Simulation summary

gaseous C2HF (name: fluoroacetylene) was studied in PBE0-D3(BJ)//ωB97X-D3(BJ) (remark: this method's mean absolute error is over its lab check's limit; the ion is at best metastable), where its adiabatic electron affinity equals -0.17 eV.

Within B2GP-PLYP-D3(BJ)//ωB97X-D3(BJ), gaseous iPr (name: isopropyl radical) (remark: more diffuse functions might bind the anion more; the ion is at best metastable) is found to have an adiabatic electron affinity of -0.35 eV.

Within B2GP-PLYP-D3(BJ)//ωB97X-D3(BJ), gaseous Zr(NMe2) (name: (dimethylamido)zirconium) (remark: not checked against measurements; a ground state's spin is unsure; spin-contaminated) is found to have an adiabatic electron affinity of 0.33 eV.

gaseous SiCl(OMe)3 (name: chlorotrimethoxysilane) was studied in PBE0-D3(BJ)//ωB97X-D3(BJ) (remark: not checked against measurements; the ion is at best metastable), where its adiabatic electron affinity equals -0.65 eV and its anion vertical detachment energy equals 2.06 eV.

gaseous FeF(CO)2 (name: dicarbonylfluoroiron) was studied in ωB97M-V//ωB97X-D3(BJ) (remark: not checked against measurements; unsure, as CCSD(T) disagrees; a ground state's spin is unsure; spin-contaminated), where its adiabatic electron affinity equals 1.64 eV.

Within ωB97M-V//ωB97X-D3(BJ), gaseous N2F4 (name: tetrafluorohydrazine) (remark: not checked against measurements) is found to have an adiabatic electron affinity (the anion is in loosely held pieces) of 2.04 eV.

Within B2GP-PLYP-D3(BJ)//ωB97X-D3(BJ), gaseous ZnMe(NHtBu) (name: (tert-butylamido)(methyl)zinc) (remark: not checked against measurements; the ion is at best metastable) is found to have an adiabatic electron affinity of -0.38 eV and an anion vertical detachment energy of 0.28 eV.

gaseous c-C4F7 (name: heptafluorocyclobutyl radical) was studied in r2SCAN-D4//ωB97X-D3(BJ) (remark: this method's mean absolute error is over its lab check's limit), where its adiabatic electron affinity equals 2.96 eV.

Within ωB97M-V//ωB97X-D3(BJ), gaseous InH2(NHMe2) (name: (dimethylamine)dihydridoindium) (remark: not checked against measurements) is found to have an adiabatic electron affinity (the anion is in loosely held pieces) of 0.93 eV.

Within ωB97M-V//ωB97X-D3(BJ), gaseous Se(SMe) (name: (methanethiolato)selenium) (remark: not checked against measurements) is found to have an adiabatic electron affinity of 1.81 eV.

gaseous Al(SiCl3)Cl (name: chloro(trichlorosilyl)aluminium) was studied in ωB97M-V//ωB97X-D3(BJ) (remark: not checked against measurements), where its adiabatic electron affinity equals 2.81 eV.

gaseous SiF(OH) (name: fluoro(hydroxo)silicon) was studied in CCSD(T)//ωB97X-D3(BJ) (remark: not checked against measurements; more diffuse functions might bind the anion more; the ion is at best metastable), where its adiabatic electron affinity equals -0.09 eV and its anion vertical detachment energy equals 0.16 eV.

Within ωB97M-V//ωB97X-D3(BJ), gaseous Ir(MeCp)(cod) (name: (1,5-cyclooctadiene)(methylcyclopentadienyl)iridium) (remark: not checked against measurements; the ion is at best metastable) is found to have an adiabatic electron affinity of -0.79 eV and an anion vertical detachment energy of 0.34 eV.

Within ωB97M-V//ωB97X-D3(BJ), gaseous CH3NCCH3 (remark: not checked against measurements) is found to have an adiabatic electron affinity of 0.61 eV.

Within PBE0-D3(BJ)//ωB97X-D3(BJ), gaseous BMe2(NCO) (name: (isocyanato)dimethylborane) (remark: not checked against measurements; the ion is at best metastable) is found to have an adiabatic electron affinity of -0.26 eV and an anion vertical detachment energy of 1.33 eV.

gaseous HNSi (name: iminosilylene) was studied in PBE0-D3(BJ)//ωB97X-D3(BJ) (remark: this method's mean absolute error is over its lab check's limit; more diffuse functions might bind the anion more; the ion is at best metastable), where its adiabatic electron affinity equals -0.08 eV.

gaseous SeEt2 (name: diethylselenium) was studied in r2SCAN-D4//ωB97X-D3(BJ) (remark: not checked against measurements; the ion is at best metastable), where its adiabatic electron affinity (the anion is in loosely held pieces) equals -0.45 eV and its anion vertical detachment energy (the anion is in loosely held pieces) equals 1.92 eV.

gaseous WOCl3(C2H4) (name: trichloro(ethylene)oxotungsten) was studied in ωB97M-V//ωB97X-D3(BJ) (remark: not checked against measurements), where its adiabatic electron affinity equals 3.28 eV.

gaseous In(C5Me5)Me (name: methyl(pentamethylcyclopentadienyl)indium) was studied in r2SCAN-D4//ωB97X-D3(BJ) (remark: not checked against measurements; a structure keeps a stray imaginary mode), where its adiabatic electron affinity (the anion is rearranged) equals 1.53 eV and its anion vertical detachment energy (the anion is rearranged) equals 2.08 eV.

Within r2SCAN-D4//ωB97X-D3(BJ), gaseous i-C3F7OCH3 (name: heptafluoroisopropyl methyl ether) (remark: not checked against measurements) is found to have an adiabatic electron affinity (the anion is in loosely held pieces) of 0.93 eV and an anion vertical detachment energy (the anion is in loosely held pieces) of 4.58 eV.

Within ωB97M-V//ωB97X-D3(BJ), gaseous RuBr(CO)3 (name: bromotricarbonylruthenium) (remark: not checked against measurements; unsure, as CCSD(T) disagrees) is found to have an adiabatic electron affinity of 2.59 eV.

gaseous Rh(acac)(cod) (name: (acetylacetonato)(1,5-cyclooctadiene)rhodium) was studied in r2SCAN-D4//ωB97X-D3(BJ) (remark: not checked against measurements; the ion is at best metastable), where its adiabatic electron affinity equals -0.01 eV and its anion vertical detachment energy equals 0.75 eV.

gaseous V(NMe2)3 (name: tris(dimethylamido)vanadium) was studied in B2GP-PLYP-D3(BJ)//ωB97X-D3(BJ) (remark: not checked against measurements), where its adiabatic electron affinity equals 0.48 eV and its anion vertical detachment energy equals 1.08 eV.

gaseous Se(NEtMe) (name: (ethylmethylamido)selenium) was studied in ωB97M-V//ωB97X-D3(BJ) (remark: not checked against measurements), where its adiabatic electron affinity equals 1.45 eV.

gaseous Ru(SiH3)(CO)2 (name: dicarbonyl(silyl)ruthenium) was studied in ωB97M-V//ωB97X-D3(BJ) (remark: not checked against measurements), where its adiabatic electron affinity equals 1.82 eV.

Within ωB97M-V//ωB97X-D3(BJ), gaseous GeCl3(NMe3) (name: trichloro(trimethylamine)germanium) (remark: not checked against measurements) is found to have an adiabatic electron affinity (the anion is in loosely held pieces) of 3.34 eV.

Within PBE0-D3(BJ)//ωB97X-D3(BJ), gaseous SeOCl2 (name: dichlorooxoselenium) (remark: this method's mean absolute error is over its lab check's limit) is found to have an adiabatic electron affinity of 2.86 eV.

Within ωB97M-V//ωB97X-D3(BJ), gaseous OsMe (name: methylosmium) (remark: not checked against measurements; a ground state's spin is unsure) is found to have an adiabatic electron affinity of 0.94 eV and an anion vertical detachment energy of 0.97 eV.

Within ωB97M-V//ωB97X-D3(BJ), gaseous MnI(CO)3 (name: tricarbonyliodomanganese) (remark: not checked against measurements; a ground state's spin is unsure) is found to have an adiabatic electron affinity of 2.07 eV.

gaseous MoF4(NHMe) (name: tetrafluoro(methylamido)molybdenum) was studied in ωB97M-V//ωB97X-D3(BJ) (remark: not checked against measurements), where its adiabatic electron affinity equals 2.50 eV.

gaseous SnH(NH2)3 (name: triamidohydridotin) was studied in r2SCAN-D4//ωB97X-D3(BJ) (remark: not checked against measurements; the ion is at best metastable), where its adiabatic electron affinity equals 0.10 eV and its anion vertical detachment energy equals 1.37 eV.

Within CCSD(T)//ωB97X-D3(BJ), gaseous SiHClBr2 (name: dibromochlorosilane) (remark: not checked against measurements) is found to have an adiabatic electron affinity of 0.79 eV and an anion vertical detachment energy of 2.66 eV.